- TiTa2C3 (space group Immm): r2SCAN meta-GGA modulus of rigidity (G) 230 GPa, Young's modulus E 556 GPa